Q: What does r2SCAN+U give for SrMgCr(PO4)2 (space group P-1)?
A: The mean Bader charge (Sr) is 1.71 e, the mean Bader charge (Mg) is 1.78 e, the mean Bader charge (Cr) is 1.50 e, the mean Bader charge (P) is 3.87 e and the mean Bader charge (O) is -1.59 e.

Q: What does r2SCAN+rVV10 give for RbY5Se8 (space group C2/m)?
A: The mean Bader charge (Rb) is 0.87 e, the mean Bader charge (Y) is 1.96 e and the mean Bader charge (Se) is -1.33 e.

Q: What does r2SCAN+U give for Ca2CrO3(PO4) (space group Cm, #8)?
A: The mean Bader charge (Ca) is 1.66 e, the mean Bader charge (Cr) is 2.15 e, the mean Bader charge (P) is 3.88 e and the mean Bader charge (O) is -1.33 e.

Q: What does DFT-r2SCAN give for ScHfRh2 (space group P4/mmm, #123)?
A: The mean Bader charge (Sc) is 1.58 e, the mean Bader charge (Hf) is 1.65 e and the mean Bader charge (Rh) is -1.62 e.

Q: What does r2SCAN+rVV10 give for AgBiSe3 (space group Cmcm, #63)?
A: The mean Bader charge (Ag) is 0.40 e, the mean Bader charge (Bi) is 1.04 e and the mean Bader charge (Se) is -0.48 e.

Q: What does r2SCAN+U give for FeRu3O6 (space group Cmmm, #65)?
A: The mean Bader charge (Fe) is 1.49 e, the mean Bader charge (Ru) is 1.62 e and the mean Bader charge (O) is -1.06 e.

Task: estimate the r2SCAN+rVV10 result for PbFCl-type strontium fluoroiodide.
Answer: mean Bader charge (Sr) 1.64 e, mean Bader charge (I) -0.77 e and mean Bader charge (F) -0.87 e

Q: What does DFT-r2SCAN give for NdZn3 (space group Pnma, #62)?
A: The mean Bader charge (Nd) is 1.39 e and the mean Bader charge (Zn) is -0.46 e.

Task: estimate the DFT-r2SCAN result for Sr6CuAu (space group P-31c, #163).
Answer: mean Bader charge (Sr) 0.87 e, mean Bader charge (Cu) -2.55 e and mean Bader charge (Au) -2.66 e

Task: estimate the DFT-r2SCAN result for CaCF (space group C2/m, #12).
Answer: mean Bader charge (Ca) 1.63 e, mean Bader charge (C) -0.78 e and mean Bader charge (F) -0.86 e

Q: What does DFT-r2SCAN give for V7Ir (space group I4/mmm, #139)?
A: The mean Bader charge (V) is 0.33 e and the mean Bader charge (Ir) is -2.29 e.

Q: What does r2SCAN+rVV10 give for Rb3PaU2Te6 (space group C2/m, #12)?
A: The mean Bader charge (Rb) is 0.77 e, the mean Bader charge (Pa) is 1.81 e, the mean Bader charge (U) is 1.66 e and the mean Bader charge (Te) is -1.24 e.

Q: What does DFT-r2SCAN give for PrCu2Si2 (space group I4/mmm)?
A: The mean Bader charge (Pr) is 1.53 e, the mean Bader charge (Cu) is -0.29 e and the mean Bader charge (Si) is -0.47 e.

Q: What does DFT-r2SCAN give for CZTS (Cu2ZnSnS4) (space group Pmn2_1, #31)?
A: The mean Bader charge (Cu) is 0.54 e, the mean Bader charge (Zn) is 0.95 e, the mean Bader charge (Sn) is 1.53 e and the mean Bader charge (S) is -0.89 e.

Q: What does r2SCAN+rVV10 give for Na2TlHgCl6 (space group R3, #146)?
A: The mean Bader charge (Na) is 0.89 e, the mean Bader charge (Tl) is 1.04 e, the mean Bader charge (Hg) is 0.95 e and the mean Bader charge (Cl) is -0.63 e.

Task: estimate the DFT-r2SCAN result for AcSnRuO6 (space group P-31c, #163).
Answer: mean Bader charge (Ac) 2.42 e, mean Bader charge (Sn) 2.55 e, mean Bader charge (Ru) 2.15 e and mean Bader charge (O) -1.19 e

Task: estimate the r2SCAN+rVV10 result for GeSe2F5 (space group C2/m, #12).
Answer: mean Bader charge (Ge) 2.81 e, mean Bader charge (Se) 0.44 e and mean Bader charge (F) -0.74 e

Task: estimate the DFT-r2SCAN result for V12Co3Ni (space group Pmmm, #47).
Answer: mean Bader charge (V) 0.53 e, mean Bader charge (Co) -1.62 e and mean Bader charge (Ni) -1.53 e

Q: What does DFT-r2SCAN give for CuSb (space group Cmcm, #63)?
A: The mean Bader charge (Cu) is -0.04 e and the mean Bader charge (Sb) is 0.04 e.

Task: estimate the r2SCAN+rVV10 result for BaSrCa2Te4 (space group P2/m, #10).
Answer: mean Bader charge (Ba) 1.38 e, mean Bader charge (Sr) 1.49 e, mean Bader charge (Ca) 1.49 e and mean Bader charge (Te) -1.46 e

Q: What does DFT-r2SCAN give for CaMg8 (space group I4/mmm, #139)?
A: The mean Bader charge (Ca) is 1.17 e and the mean Bader charge (Mg) is -0.15 e.

Q: What does DFT-r2SCAN give for CrCo2Os (space group Cmcm)?
A: The mean Bader charge (Cr) is 0.84 e, the mean Bader charge (Co) is -0.07 e and the mean Bader charge (Os) is -0.70 e.

Q: What does DFT-r2SCAN give for Zr2Ru3Si4 (space group C2/c, #15)?
A: The mean Bader charge (Zr) is 1.59 e, the mean Bader charge (Ru) is -1.06 e and the mean Bader charge (Si) is 0.00 e.

Task: estimate the DFT-r2SCAN result for MgHfIr2 (space group P4/mmm, #123).
Answer: mean Bader charge (Mg) 1.62 e, mean Bader charge (Hf) 1.83 e and mean Bader charge (Ir) -1.72 e

Q: What does DFT-r2SCAN give for TbAuGe (space group P6_3mc, #186)?
A: The mean Bader charge (Tb) is 1.67 e, the mean Bader charge (Au) is -1.17 e and the mean Bader charge (Ge) is -0.50 e.

Task: estimate the DFT-r2SCAN result for WFe5Pt6 (space group Cmmm, #65).
Answer: mean Bader charge (W) 1.14 e, mean Bader charge (Fe) 0.71 e and mean Bader charge (Pt) -0.79 e

Task: estimate the r2SCAN+rVV10 result for NaBiPo2 (space group R-3m, #166).
Answer: mean Bader charge (Na) 0.83 e, mean Bader charge (Bi) 0.69 e and mean Bader charge (Po) -0.76 e

Q: What does DFT-r2SCAN give for LiBaBiS3 (space group Pnma, #62)?
A: The mean Bader charge (Li) is 0.87 e, the mean Bader charge (Ba) is 1.51 e, the mean Bader charge (Bi) is 1.36 e and the mean Bader charge (S) is -1.25 e.

Task: estimate the DFT-r2SCAN result for Zr5SbP2 (space group I4/mcm, #140).
Answer: mean Bader charge (Zr) 1.11 e, mean Bader charge (Sb) -1.87 e and mean Bader charge (P) -1.85 e

Q: What does DFT-r2SCAN give for Pb2Gd2O7 pyrochlore?
A: The mean Bader charge (Pb) is 2.14 e, the mean Bader charge (Gd) is 2.22 e and the mean Bader charge (O) is -1.25 e.

Task: estimate the DFT-r2SCAN result for TaNi4Ga (space group C2/m, #12).
Answer: mean Bader charge (Ta) 1.21 e, mean Bader charge (Ni) -0.36 e and mean Bader charge (Ga) 0.22 e

Task: estimate the DFT-r2SCAN result for MoNi14Al (space group P4/mmm).
Answer: mean Bader charge (Mo) 0.75 e, mean Bader charge (Ni) -0.20 e and mean Bader charge (Al) 2.09 e